* 4H-carborundum, point defect Ta_Si, 4H polytype, charge 0, spin 1/2, on the quasi-cubic site of Si, about C1 symmetry, nucleus: Si with 4 C at 1.85 to 1.89 Å, 3.18 Å from the atom with the most spin, mean of 2 alike: DD-PBE0 on HSE06 geometries (remark: not fully relaxed) Voronoi spin population of the atom 0.014 electrons
* monoclinic hafnium dioxide, N_O-S_O complex, charge 0, spin 1/2, on the O site with 4 Hf at a mean 2.20 Å and the O site with 3 Hf at a mean 2.08 Å, about C1 symmetry, nucleus: Hf with 6 O at 2.04 to 2.27 Å and 1 S at 2.43 Å, 4.15 Å from the atom with the most spin: HSE06 (remark: this charge is never the stable one) Voronoi spin population of the atom 0.011 electrons, spin-up minus spin-down p occupation in the atom's PAW sphere 0.001 electrons, d-projected spin magnetization within the atom's PAW sphere 0.005 electrons